Simulation summary

r2SCAN gives hexagonal Ag3Co2Sc3 (P-62m) an elastic constant C33 of 125.0 GPa, an elastic constant C44 of 39.47 GPa, a Poisson's ratio (Hill average) of 0.334, a longitudinal speed of sound in a polycrystal of 4.686 km/s, a transverse speed of sound in a polycrystal of 2.338 km/s and an elastic Debye temperature of 303.6 K.